Calculated properties

MACE-MPA-0+D3(BJ) (machine-learned potential) gives KO (Cmce) a formation energy per atom of -1.28 eV per atom. In the lab, it shows a formation enthalpy of -495.8 kJ/mol for K2O2 (orthorhombic, 298 K).

GGA-PBEsol gives Re substituting for Sn in FeSn2 (I4/mcm) (1 in 16) (remark: not the ground state) a unit-cell edge length a of 6.395 Å, a c of 5.211 Å, an average of the 15 shortest interatomic distances from the doping site of 3.066 Å and an atomic volume change ΔΩ/Ω0 of -2.006 %.